First-principles data

Formula; Space group; Theory; Result
Cu3VO6; Cmc21, No. 36; r2SCAN and HSE06; "maximum longitudinal piezoelectric modulus e 0.19 C/m2; maximum longitudinal piezoelectric strain constant 3.8 pC/N; maximum shear piezoelectric charge constant 7.6 pC/N; hydrostatic d coefficient magnitude 0.8 pC/N; largest longitudinal open-circuit electric field per unit uniaxial stress 33.4 mV m/N; highest thickness coupling coefficient k_t² 0.3 %"
HgZnSe2; Pmn21; r2SCAN+rVV10 and r2SCAN; "maximum longitudinal piezoelectric modulus e 0.28 C/m2; maximum longitudinal piezoelectric strain constant 5.8 pC/N; maximum shear piezoelectric charge constant 13.3 pC/N; hydrostatic d coefficient magnitude 0.8 pC/N; largest longitudinal open-circuit electric field per unit uniaxial stress 39.7 mV m/N; highest thickness coupling coefficient k_t² 0.6 %"
tetragonal chalcocite (dicopper sulfide); -; r²SCAN; "maximum longitudinal piezoelectric modulus e 0.00 C/m2; maximum longitudinal piezoelectric strain constant 0.0 pC/N; maximum shear piezoelectric charge constant 1.8 pC/N; hydrostatic d coefficient magnitude 0.0 pC/N; largest longitudinal open-circuit electric field per unit uniaxial stress 0.0 mV m/N; highest thickness coupling coefficient k_t² 0.0 %"
Ag2CdSiSe2S2; Fmm2, No. 42; r²SCAN; "maximum longitudinal piezoelectric modulus e 0.29 C/m2; maximum longitudinal piezoelectric strain constant 8.1 pC/N; maximum shear piezoelectric charge constant 16.2 pC/N; hydrostatic d coefficient magnitude 0.1 pC/N; largest longitudinal open-circuit electric field per unit uniaxial stress 90.7 mV m/N; highest thickness coupling coefficient k_t² 1.2 %"
cadmium germanium nitride (CdGeN2); I-42d, No. 122; r²SCAN; "maximum longitudinal piezoelectric modulus e 0.65 C/m2; maximum longitudinal piezoelectric strain constant 3.1 pC/N; maximum shear piezoelectric charge constant 5.5 pC/N; hydrostatic d coefficient magnitude 0.0 pC/N; largest longitudinal open-circuit electric field per unit uniaxial stress 29.2 mV m/N; highest thickness coupling coefficient k_t² 1.3 %"
AgC12N2H8Cl; C2, No. 5; r2SCAN+rVV10 and r2SCAN; "maximum longitudinal piezoelectric modulus e 0.21 C/m2; maximum longitudinal piezoelectric strain constant 11.3 pC/N; hydrostatic d coefficient magnitude 4.9 pC/N; largest longitudinal open-circuit electric field per unit uniaxial stress 299 mV m/N; highest thickness coupling coefficient k_t² 3.7 %; maximum effective transverse piezoelectric coefficient e31,f 0.10 C/m2"
La3MnInS7; P63; r2SCAN and HSE06; "maximum longitudinal piezoelectric modulus e 1.52 C/m2; maximum longitudinal piezoelectric strain constant 38.5 pC/N; maximum shear piezoelectric charge constant 38.7 pC/N; hydrostatic d coefficient magnitude 15.1 pC/N; largest longitudinal open-circuit electric field per unit uniaxial stress 156 mV m/N; highest thickness coupling coefficient k_t² 16.0 %"
CuInGa4Se8; P-42m; r2SCAN+rVV10 and r2SCAN; "maximum longitudinal piezoelectric modulus e 0.13 C/m2; maximum longitudinal piezoelectric strain constant 1.9 pC/N; maximum shear piezoelectric charge constant 4.0 pC/N; hydrostatic d coefficient magnitude 0.0 pC/N; largest longitudinal open-circuit electric field per unit uniaxial stress 19.3 mV m/N; highest thickness coupling coefficient k_t² 0.2 %"
BaP2O6; P212121; r²SCAN; "maximum longitudinal piezoelectric modulus e 0.06 C/m2; maximum longitudinal piezoelectric strain constant 1.1 pC/N; maximum shear piezoelectric charge constant 3.7 pC/N; hydrostatic d coefficient magnitude 0.0 pC/N; largest longitudinal open-circuit electric field per unit uniaxial stress 16.5 mV m/N; highest thickness coupling coefficient k_t² 0.1 %"
BaGe6N8; Imm2, No. 44; r²SCAN; "maximum longitudinal piezoelectric modulus e 0.74 C/m2; maximum longitudinal piezoelectric strain constant 3.0 pC/N; maximum shear piezoelectric charge constant 5.3 pC/N; hydrostatic d coefficient magnitude 3.4 pC/N; largest longitudinal open-circuit electric field per unit uniaxial stress 23.9 mV m/N; highest thickness coupling coefficient k_t² 1.6 %"
SrRuTeO6; P312; r2SCAN and HSE06; "maximum longitudinal piezoelectric modulus e 0.12 C/m2; maximum longitudinal piezoelectric strain constant 1.3 pC/N; maximum shear piezoelectric charge constant 2.7 pC/N; hydrostatic d coefficient magnitude 0.0 pC/N; largest longitudinal open-circuit electric field per unit uniaxial stress 12.3 mV m/N; highest thickness coupling coefficient k_t² 0.1 %"
Mg2CdZn2Te5; I-4m2; r2SCAN+rVV10 and r2SCAN; "maximum longitudinal piezoelectric modulus e 0.08 C/m2; maximum longitudinal piezoelectric strain constant 1.8 pC/N; maximum shear piezoelectric charge constant 3.6 pC/N; hydrostatic d coefficient magnitude 0.0 pC/N; largest longitudinal open-circuit electric field per unit uniaxial stress 22.2 mV m/N; highest thickness coupling coefficient k_t² 0.1 %"
LaSnF7; P21, No. 4; r²SCAN; "maximum longitudinal piezoelectric modulus e 0.32 C/m2; maximum shear piezoelectric charge constant 9.8 pC/N; largest longitudinal open-circuit electric field per unit uniaxial stress 164 mV m/N; maximum effective transverse piezoelectric coefficient e31,f 0.21 C/m2; (e31,f²/ε)_max 0.78 GPa"
AlSiCN; P3m1, No. 156; r²SCAN; "maximum longitudinal piezoelectric modulus e 1.01 C/m2; maximum longitudinal piezoelectric strain constant 2.6 pC/N; maximum shear piezoelectric charge constant 3.5 pC/N; hydrostatic d coefficient magnitude 0.5 pC/N; largest longitudinal open-circuit electric field per unit uniaxial stress 27.2 mV m/N; highest thickness coupling coefficient k_t² 2.4 %"
InB4O7; Pmn21, No. 31; r2SCAN and HSE06; "maximum longitudinal piezoelectric modulus e 1.92 C/m2; maximum longitudinal piezoelectric strain constant 9.0 pC/N; maximum shear piezoelectric charge constant 19.7 pC/N; hydrostatic d coefficient magnitude 6.0 pC/N; largest longitudinal open-circuit electric field per unit uniaxial stress 50.2 mV m/N; highest thickness coupling coefficient k_t² 7.9 %"
VP2O7; P21; r2SCAN+U and HSE06; "maximum longitudinal piezoelectric modulus e 0.43 C/m2; maximum longitudinal piezoelectric strain constant 3.8 pC/N; maximum shear piezoelectric charge constant 8.8 pC/N; hydrostatic d coefficient magnitude 4.4 pC/N; largest longitudinal open-circuit electric field per unit uniaxial stress 49.0 mV m/N; highest thickness coupling coefficient k_t² 1.5 %"
Al3O3(PO4); R3m, No. 160; r²SCAN; "maximum longitudinal piezoelectric modulus e 0.95 C/m2; maximum longitudinal piezoelectric strain constant 4.0 pC/N; maximum shear piezoelectric charge constant 7.2 pC/N; hydrostatic d coefficient magnitude 2.1 pC/N; largest longitudinal open-circuit electric field per unit uniaxial stress 59.1 mV m/N; highest thickness coupling coefficient k_t² 4.2 %"
Mg3CdO4; Pmn21; r²SCAN; "maximum longitudinal piezoelectric modulus e 1.52 C/m2; maximum longitudinal piezoelectric strain constant 20.2 pC/N; maximum shear piezoelectric charge constant 24.7 pC/N; hydrostatic d coefficient magnitude 2.1 pC/N; largest longitudinal open-circuit electric field per unit uniaxial stress 185 mV m/N; highest thickness coupling coefficient k_t² 17.9 %"
LiZnPO4·H2O; Pna21, No. 33; r²SCAN; "maximum longitudinal piezoelectric modulus e 0.40 C/m2; maximum longitudinal piezoelectric strain constant 6.6 pC/N; maximum shear piezoelectric charge constant 7.7 pC/N; largest longitudinal open-circuit electric field per unit uniaxial stress 122 mV m/N; largest thickness-shear coupling k² 2.8 %; maximum effective transverse piezoelectric coefficient e31,f 0.25 C/m2"
PbZr3O8; I-42m, No. 121; r²SCAN; "maximum longitudinal piezoelectric modulus e 2.79 C/m2; hydrostatic d coefficient magnitude 0.0 pC/N; largest longitudinal open-circuit electric field per unit uniaxial stress 98.9 mV m/N; highest thickness coupling coefficient k_t² 6.1 %"
SrGaPO; P63mc, No. 186; r²SCAN; "maximum longitudinal piezoelectric modulus e 0.51 C/m2; maximum longitudinal piezoelectric strain constant 5.2 pC/N; maximum shear piezoelectric charge constant 12.0 pC/N; hydrostatic d coefficient magnitude 2.7 pC/N; largest longitudinal open-circuit electric field per unit uniaxial stress 48.5 mV m/N; highest thickness coupling coefficient k_t² 1.9 %"
IrPTe; P213, No. 198; r²SCAN; "maximum longitudinal piezoelectric modulus e 0.19 C/m2; maximum longitudinal piezoelectric strain constant 1.0 pC/N; maximum shear piezoelectric charge constant 1.8 pC/N; hydrostatic d coefficient magnitude 0.0 pC/N; largest longitudinal open-circuit electric field per unit uniaxial stress 5.5 mV m/N; highest thickness coupling coefficient k_t² 0.1 %"
Cu2SiS3; Imm2; r²SCAN; "maximum longitudinal piezoelectric modulus e 0.27 C/m2; maximum longitudinal piezoelectric strain constant 2.2 pC/N; maximum shear piezoelectric charge constant 4.1 pC/N; hydrostatic d coefficient magnitude 1.7 pC/N; largest longitudinal open-circuit electric field per unit uniaxial stress 20.8 mV m/N; highest thickness coupling coefficient k_t² 0.4 %"
CdZnTeSe; Cc, No. 9; r2SCAN+rVV10 and r2SCAN; "maximum longitudinal piezoelectric modulus e 0.13 C/m2; maximum longitudinal piezoelectric strain constant 2.1 pC/N; maximum shear piezoelectric charge constant 3.6 pC/N; hydrostatic d coefficient magnitude 0.4 pC/N; largest longitudinal open-circuit electric field per unit uniaxial stress 23.2 mV m/N; highest thickness coupling coefficient k_t² 0.2 %"